AgCu$_{2}$STe (P2$_{1}$/m) by r²SCAN => ε$_{2}$^inter(0.5 eV) 42, ε$_{2}$^inter(0.75 eV) 21, ε$_{2}$^inter(1 eV) 12, ε$_{2}$^inter(1.25 eV) 7.7, ε$_{2}$^inter(1.5 eV) 4.0, ε$_{2}$^inter(2 eV) 1.3
Ag$_{3}$La$_{2}$Pd (Pmm2) by r²SCAN => ε$_{2}$^inter(3 eV) 8.5, ε$_{2}$^inter(5 eV) 5.2
CoNiAs (Pnma) by r²SCAN => ε$_{2}$^inter(3 eV) 13, ε$_{2}$^inter(5 eV) 8.3
Y3Ni2Zn4 (C2/m) by r²SCAN => ε$_{2}$^inter(3 eV) 6.7, ε$_{2}$^inter(5 eV) 5.8
AgRh$_{3}$Sn$_{4}$Sr$_{2}$ (P$\bar{4}$m2) by r²SCAN => ε$_{2}$^inter(0.5 eV) 97, ε$_{2}$^inter(0.75 eV) 48, ε$_{2}$^inter(1 eV) 29, ε$_{2}$^inter(1.25 eV) 21, ε$_{2}$^inter(1.5 eV) 13, ε$_{2}$^inter(2 eV) 11
AgS$_{3}$Ta (Cmcm) by r²SCAN => ε$_{2}$^inter(3 eV) 9.6, ε$_{2}$^inter(5 eV) 12
As$_{4}$CoPd (P2/m) by r²SCAN => ε$_{2}$^inter(3 eV) 22, ε$_{2}$^inter(5 eV) 9.8
C$_{4}$SbZr$_{6}$ (Cmcm) by r²SCAN => ε$_{2}$^inter(0.5 eV) 52, ε$_{2}$^inter(0.75 eV) 37, ε$_{2}$^inter(1 eV) 27, ε$_{2}$^inter(1.25 eV) 20, ε$_{2}$^inter(1.5 eV) 17, ε$_{2}$^inter(2 eV) 15
Ca$_{2}$In$_{2}$LaZn$_{2}$ (R$\bar{3}$m) by r²SCAN => ε$_{2}$^inter(3 eV) 11, ε$_{2}$^inter(5 eV) 5.8
CuLa$_{2}$Pt$_{3}$Si$_{4}$ (P$\bar{4}$m2) by r²SCAN => ε$_{2}$^inter(3 eV) 10, ε$_{2}$^inter(5 eV) 8.1
NiPY$_{2}$ (Amm2) by r²SCAN => ε$_{2}$^inter(3 eV) 8.5, ε$_{2}$^inter(5 eV) 8.4
ordered HgSe$_{0.5}$S$_{0.5}$ (P3m1) by r2SCAN+rVV10 => ε$_{2}$^inter(3 eV) 5.7, ε$_{2}$^inter(5 eV) 4.7
Mg2FeRh3 (P4/mmm) by r²SCAN => ε$_{2}$^inter(0.5 eV) 38, ε$_{2}$^inter(0.75 eV) 36, ε$_{2}$^inter(1 eV) 33, ε$_{2}$^inter(1.25 eV) 27, ε$_{2}$^inter(1.5 eV) 28, ε$_{2}$^inter(2 eV) 20
Ga$_{11}$Y$_{3}$ (Immm) by r²SCAN => ε$_{2}$^inter(0.5 eV) 120, ε$_{2}$^inter(0.75 eV) 84, ε$_{2}$^inter(1 eV) 68, ε$_{2}$^inter(1.25 eV) 53, ε$_{2}$^inter(1.5 eV) 41, ε$_{2}$^inter(2 eV) 30
BiSb$_{3}$Te$_{2}$Y$_{6}$ (C2/m) by r2SCAN+rVV10 => ε$_{2}$^inter(3 eV) 9.8, ε$_{2}$^inter(5 eV) 10
DyTl$_{3}$ (Pm$\bar{3}$m) by r²SCAN => ε$_{2}$^inter(3 eV) 10, ε$_{2}$^inter(5 eV) 5.9